Computed values

PET-MAD-S 1.6 (machine-learned potential) run on V4AuAlC2 (P-6m2) finished: bulk elastic modulus = 168 GPa
r2SCAN+D3(BJ) run on InCl3 (C2/m) finished: bulk elastic modulus = 17 GPa
PBEsol run on W3Cr2 (P4/mmm) finished: bulk elastic modulus = 304 GPa
PET-OMAD-S (machine-learned potential) run on CaLa2Pd (Pnma) finished: bulk elastic modulus = 31 GPa
PET-OMat-S (machine-learned potential) run on RbCdSbBr5Cl (P1) finished: bulk elastic modulus = 11 GPa
PET-OMAD-S (machine-learned potential) run on Ag2Cu3 (P4/nmm) finished: bulk elastic modulus = 134 GPa
EAM (force field) run on Ag7Cu (P4/mmm) finished: bulk elastic modulus = 111 GPa
PET-OMat-S (machine-learned potential) run on Nb4Mo3Ru2 (P-3m1) finished: bulk elastic modulus = 225 GPa
PET-OMat-S (machine-learned potential) run on WPtAu (P4/nmm) finished: bulk elastic modulus = 196 GPa
PBEsol run on MoPt2Cu (P4/mmm) finished: bulk elastic modulus = 254 GPa
r2SCAN run on Pt4Ag2Se5S (Cm) finished: bulk elastic modulus = 62 GPa
PBEsol run on MgYPt2 (P4/mmm) finished: bulk elastic modulus = 126 GPa
PBEsol run on CsRbBrI (P4/mmm) finished: bulk elastic modulus = 11 GPa
PBEsol run on LaRh6Sn4 (P-6m2) finished: bulk elastic modulus = 163 GPa
r2SCAN run on Zr6CO2 (P-31m) finished: bulk elastic modulus = 166 GPa
PET-OMat-S (machine-learned potential) run on Fe4Co8SiGe3 (Pm-3m) finished: bulk elastic modulus = 174 GPa
PBEsol run on ScZr2P (Cmcm) finished: bulk elastic modulus = 108 GPa
PBEsol run on Al3Sb2As (Cmcm) finished: bulk elastic modulus = 71 GPa
EAM (force field) run on CoNi4Al3 (Cmmm) (remark: doubtful: it relaxed to a cell whose proportions differ from the given one's by over 8%) finished: bulk elastic modulus = 186 GPa
MEAM (force field) run on Mn5Ni (P-62m) finished: bulk elastic modulus = 141 GPa
r2SCAN run on LiTaCoAl (F-43m) finished: bulk elastic modulus = 165 GPa
r2SCAN run on SnSi2Ge6C (Cm) finished: bulk elastic modulus = 81 GPa
PBEsol run on CaPtPdIn (F-43m) finished: bulk elastic modulus = 108 GPa
rev-vdW-DF2 run on Mg2SeCl2 (P-3m1) finished: bulk elastic modulus = 30 GPa
PET-OMat-S (machine-learned potential) run on CoCuInBi (Pmc21) finished: bulk elastic modulus = 71 GPa
PET-OMAD-S+D3(BJ) (machine-learned potential) run on Sn2SiN4 (Imma) finished: bulk elastic modulus = 213 GPa
PET-OMat-S (machine-learned potential) run on Mo3Rh (Pm-3n) finished: bulk elastic modulus = 244 GPa
vdW-DF2 run on Li2PdBr6 (P-31m) finished: bulk elastic modulus = 15 GPa
HSEsol run on Y4BS3 (Cmmm) finished: bulk elastic modulus = 96 GPa
PBEsol run on NiPtCu12 (P-1) finished: bulk elastic modulus = 180 GPa
PET-OMAD-S (machine-learned potential) run on HfRhAl (Pnma) finished: bulk elastic modulus = 150 GPa
PBEsol run on Ca4BiTe2I (I4/mmm) finished: bulk elastic modulus = 35 GPa